adsorbate-free Ti (0001) facet, C atom (in C5H14NSi; bonded to 3 H and N) of reacted SiMe3(NMe2) (split into C5H14NSi (on Ti) and H (on Ti)), coverage = 0.84/nm2 by r2SCAN+rVV10 (remark: other products may be lower) -> min. C-H bond distance 1.09 Å, longest C-H bond distance 1.10 Å, r(C-N) 1.48 Å, height relative to the topmost heavy atom of the surface before adsorption 3.1 Å
α-cristobalite SiO2(101) with 4.9 single silanols per nm², band of the antisymmetric Hf-N stretch of N bonded to two C and Hf (mixed with the rock of CH3 bonded to N; symmetric N-C stretch of CH3 bonded to N; one mode per cell) at the reacting site after the step O-H* + HfCp(NMe2)3 → O-Hf(NMe2)3* + CpH, 1.6 nm² cell by PBEsol (remark: the product may have lower forms) -> mean bond distance of the stretching bonds 2.033 Å
isolated Ge atom adsorbed on the basal plane of single-layer 1T-ZrS₂ by transition-state theory on PBEsol with r2SCAN+rVV10's prefactor (remark: the same calculation in r2SCAN+rVV10 missed its lab check on barriers) -> surface-diffusion hop rate per path, lowest-barrier direction, 25 °C 1100 s⁻¹, surface-diffusion hop rate per path, lowest-barrier direction, 100 °C 89000 s⁻¹, surface-diffusion hop rate per path, lowest-barrier direction, 250 °C 1.3e+07 s⁻¹, surface-diffusion hop rate per path, lowest-barrier direction, 400 °C 2.1e+08 s⁻¹
TiN(100) (clean surface), surface Ti atom (bonded to 5 N, and to C of the adsorbate; 0.1 Å above the adsorbate-free surface's top heavy atom; one of 2 alike) beside the adsorbed product of the step InMe2* → InMe* + Me* (earlier: InMe3 dissociates at its bond to Me), coverage = 0.86/nm2 by RPBE ΔSCF on r2SCAN+rVV10 geometries (remark: its lab check passed, but had no case like this; the program warned about the relaxation's electronic state; its calibration, in a metal, may not carry over; the product may have lower forms) -> Ti 2p3/2 core-level binding energy (CLBE, Fermi-level reference, aligned to one measured peak) 455.08 eV
bare Si(100) p(2×2) surface with tilted dimers, C atom (bonded to 3 H and Pt; C-Pt 2.05 Å) of intact adsorbed Pt(MeCp)Me3, coverage = 0.85/nm2 by r2SCAN ΔSCF on r2SCAN+rVV10 geometries (remark: its lab check passed, but had no case like this; partly dissociated, with a bond stretched by over 18%; at best metastable, as a reacted form is lower) -> BE(C 1s) relative to E_vac of the surface prior to adsorption (single-line experimental calibration) 288.76 eV
2×1-reconstructed clean Ge(001), reaction SbCl3(g) → SbCl2* + Cl* (dissociative adsorption; the two halves go to opposite ends of two neighbouring dimers) at whichever two nearby dimer atoms give the lowest path (bare Ge and bare Ge), 2.56 nm² surface cell by rev-vdW-DF2//r2SCAN+rVV10 (remark: not checked against measurements) -> E_rxn at the most stable site found (product vs. separated reactants) -2.05 eV
aqueous Si-N scission with HF as the etching species (SiF₃-N(CH₃)₂ cluster for SiCN), 3 extra explicit H2O, [etchant] = 1 M, associative pathway by PBE0-D3(BJ)/SMD//B3LYP-D4 (remark: this method missed its lab check; no saddle was found, so a constrained structure stands in for it) -> fourth transition-state free energy with respect to infinitely separated reactants (silicon–nitrogen bond cleavage, 25 °C) -14.5 kJ mol⁻¹
hydroxylated (001) surface of monoclinic HfO₂ with 7.6 bridging OH groups per nm², surface O atom (bonded to H and 2 Hf, and to Hf of the adsorbate; 0.1 Å above the adsorbate-free surface's top heavy atom) beside intact adsorbed HfCl4, coverage = 0.95/nm2 by PBEsol ΔSCF on r2SCAN+rVV10 geometries (remark: its lab check passed, but had no case like this; partly dissociated, with a bond stretched by over 18%) -> BE(O 1s) relative to E_vac of the surface prior to adsorption (single-line experimental calibration) 537.25 eV, O 1s core-level shift with respect to the substrate line 1.84 eV
Al (Fm3̄m, #225), W_Al-N_i pair, cell with 108 lattice sites, defect–defect distance 4.29 Å, 1 bridging host atom, N 4-fold coordinated to Al by RPBE on rescaled r2SCAN geometries (remark: not checked against measurements; the interaction reaches far, so further shells and periodic images may matter; may not be converged with the k-mesh) -> pair binding energy (positive when binding is favorable) 0.097 eV
RhH(PF₃)₄ on PF₃/Rh(111) at a precoverage of 1.9 PF₃/nm², surface cell area 1.57 nm² by rev-vdW-DF2 (remark: this method missed its lab check on clean surfaces) -> adsorption energy ΔE_ads (exothermic negative) -1.90 eV
amorphous oxide with a metal composition of In:Ga:Zn = 1:4:1, Ga atom (bonded to 5 O; 3.23 Å from the defect) at interstitial H (charge +1; as a hydroxyl; nearest metals Zn at 2.4 Å, In at 2.7 Å, In at 2.8 Å, Zn at 2.9 Å and Ga at 3.2 Å) by LAK on r2SCAN geometries (remark: such values missed their lab check; a learned potential made the glass) -> ⁷¹Ga NMR quadrupolar coupling parameter C_Q 11.0 MHz
reaction Ir(cod)(Cp)* + O* → Ir(cyclo[CCHCHCHCH])(cod)* + OH* on Ir(211) precovered with 7.7 O per nm², 1.82 nm² cell, cod: 1,5-cyclooctadiene by r2SCAN+rVV10//rev-vdW-DF2 (remark: the same calculation in rev-vdW-DF2 missed its lab check on clean surfaces' barriers; the barrier may be too low, as DFT didn't follow the whole path; the clean surface was searched harder than the layer; it binds differently on the clean surface; the clean surface's cell may differ in width) -> ΔΔE_TS (covered − clean, each vs. gas phase) 2.73 eV